Calculated properties

Crystal  System  Theory  Remark  ΔZPE of the forward barrier for H [eV]  Zero-point correction to the forward migration or reaction barrier for ²H [eV]  Change in reverse barrier height due to zero-point energy, H case [eV]  ZPE(transition state) − ZPE(final state) for deuterium [eV]  Zero-point energy contribution to ΔE of reaction, with hydrogen [eV]  ZPE correction to the reaction energy (D) [eV]
an O vacancy near the interface of SiO2 on Si0.75Ge0.25(001) strained to Si  0.9 Å into the Si0.75Ge0.25 from interface 1, total charge 0, reaction: Si-Si + H2O → Si-OH + H-Si  r2SCAN meta-GGA  one path at one site in one model; only H's modes are counted, with one too many at the saddle; not checked against measurements  -0.134  -0.095  -0.028  -0.020  -0.106  -0.075
a regular In-O bond near the interface of amorphous HfO2 on amorphous InGaZn4O7  0.7 Å into the amorphous InGaZn4O7 from interface 2, total charge 0, reaction: among the atoms of In-O + HF, a step that breaks Ga-F, Zn-O, Zn-O, Zn-O, O-Hf, Hf-O, Hf-O and O-H and forms Zn-F, Zn-O, Zn-O, O-Hf, O-Hf, Hf-O, Hf-O and O-H  r2SCAN meta-GGA  one path at one site in one model; a more direct path may be much lower; an end point may not be fully relaxed; may include a change elsewhere in the stack; more than one step, with one saddle converged; only H's modes are counted, with one too many at the saddle; not checked against measurements  -0.050  -0.036  -0.047  -0.033  -0.004  -0.003
N dangling bond bonded to two Si, close to the interface of Si3N4 on (001) Si  0.1 Å into the Si from interface 2, total charge 0, reaction: N-H → bare N + H in a nearby bond  r2SCAN meta-GGA  one path at one site in one model; only H's modes are counted; not checked against measurements  -0.162  -0.115  -0.039  -0.027  -0.124  -0.087
ordinary oxygen site in the vicinity of the interface of amorphous Al2O3 on amorphous InGaZnO4  1.2 Å into the amorphous Al2O3 from interface 1, total charge +1, reaction: O-H → H on another O, sought towards the channel's middle  r2SCAN meta-GGA  one path at one site in one model; the products have a lower arrangement; only H's modes are counted; not checked against measurements  -0.135  -0.096  -0.137  -0.097  0.002  0.001
an O vacancy near the interface of amorphous HfO2 on amorphous InGaZnO4  0.5 Å into the amorphous InGaZnO4 from interface 2, total charge +2, reaction: H in the O vacancy + H on a nearby anion → the vacancy + H2  r2SCAN meta-GGA  one path at one site in one model; the reactants have a lower arrangement; only H's modes are counted; not checked against measurements  -0.089  -0.063  -0.042  -0.030  -0.047  -0.033
ordinary oxygen site in the vicinity of the interface of amorphous Al2O3 on amorphous InGaZn4O7  2.6 Å into the amorphous InGaZn4O7 from interface 2, total charge +1, reaction: O-H → H on another O, sought towards the channel's middle  r2SCAN meta-GGA  one path at one site in one model; only H's modes are counted, with one too many at the saddle; not checked against measurements  0.009  0.006  0.004  0.003  0.005  0.004
O vacancy in the vicinity of the a-In2O3/a-HfO2 interface  2.0 Å into the amorphous HfO2 from interface 1, total charge 0, reaction: the O vacancy + H2 → 2 H on its cations  r2SCAN meta-GGA  one path at one site in one model; the H2 is bound to the site; a lower spin state wasn't relaxed; only H's modes are counted; not checked against measurements  -0.105  -0.074  -0.055  -0.039  -0.050  -0.035
an O vacancy near the interface of HfO2 on Si(001)  0.3 Å into the amorphous HfO2 from interface 1, the upper (001) face of Si against HfO2, total charge +1, reaction: H in the O vacancy → the vacancy + H on a nearby anion  r2SCAN meta-GGA  one path at one site in one model; only H's modes are counted; not checked against measurements  -0.084  -0.060  -0.180  -0.127  0.095  0.067
O vacancy in the vicinity of the a-SiO2/a-La2O3 interface  6.1 Å into the amorphous La2O3 from interface 1, total charge +1, reaction: H in the O vacancy → the vacancy + H on a nearby anion  r2SCAN meta-GGA  one path at one site in one model; a lower spin state wasn't relaxed; only H's modes are counted; not checked against measurements  -0.018  -0.013  -0.175  -0.124  0.157  0.111
an O vacancy near the interface of amorphous HfO2 on amorphous InGa3Zn2O8  2.6 Å into the amorphous InGa3Zn2O8 from interface 2, total charge +1, reaction: H in the O vacancy → the vacancy + H on a nearby anion  r2SCAN meta-GGA  one path at one site in one model; the products have a lower arrangement; only H's modes are counted; not checked against measurements  -0.041  -0.029  -0.178  -0.126  0.138  0.097
O vacancy in the vicinity of the a-In3GaZn2O8/a-HfO2 interface  1.2 Å into the amorphous HfO2 from interface 2, total charge 0, reaction: the O vacancy + H2 → 2 H on its cations  r2SCAN meta-GGA  one path at one site in one model; an end point may not be fully relaxed; may include a change elsewhere in the stack; more than one step, with one saddle converged; the path dips below its start; the reactants have a lower arrangement; only H's modes are counted, with one too many at the saddle; not checked against measurements  -0.118  -0.083  -0.078  -0.055  -0.039  -0.028
Si dangling bond (three C back bonds) near the interface of SiO2 with the polar faces of 4H-SiC  0.8 Å into the 4H-SiC from interface 1, the Si face, (0001), of 4H-SiC against SiO2, total charge 0, reaction: Si• + H2 → Si-H + H  r2SCAN meta-GGA  one path at one site in one model; the released atom ends up bonded, not free; only H's modes are counted; the same calculation in HSE06 missed its lab check  -0.072  -0.051  -0.176  -0.124  0.104  0.073
dangling bond of C3≡Si• type near the Al2O3/4H-SiC(0001) interface  0.8 Å into the 4H-SiC from interface 1, the Si face, (0001), of 4H-SiC against Al2O3, total charge 0, reaction: Si• + H2 → Si-H + H  r2SCAN meta-GGA  one path at one site in one model; only H's modes are counted; the same calculation in HSE06 missed its lab check  -0.122  -0.086  -0.067  -0.047  -0.055  -0.039
dangling bond of Si3≡Si• type near the Si(001)/Si2N2O interface  1.0 Å into the Si from interface 2, total charge 0, reaction: Si-H + HF → Si-F + H2  r2SCAN meta-GGA  one path at one site in one model; the bonds that change differ from those named; only H's modes are counted, with one too many at the saddle; not checked against measurements  -0.105  -0.075  -0.027  -0.019  -0.078  -0.056
a Ga dangling bond (backed by three N) near the interface of SiO2 on the polar faces of Al0.25Ga0.75N  0.6 Å into the Al0.25Ga0.75N from interface 1, the metal face, (0001), of Al0.25Ga0.75N against SiO2, total charge 0, reaction: Ga• + H2 → Ga-H + H  r2SCAN meta-GGA  one path at one site in one model; the H2 is bound to the site; the released atom ends up bonded, not free; only H's modes are counted; not checked against measurements  -0.167  -0.118  -0.218  -0.154  0.051  0.036
Ga dangling bond (two As and one O neighbours) near the interface of Al2O3 on Ga-terminated GaAs(001)  0.8 Å into the GaAs from interface 1, the upper cation-terminated (001) face of GaAs against Al2O3, total charge 0, reaction: Ga• + H2 → Ga-H + H  r2SCAN meta-GGA  one path at one site in one model; the released atom ends up bonded, not free; the H2 is bound to the site; only H's modes are counted; not checked against measurements  -0.141  -0.100  -0.079  -0.056  -0.062  -0.044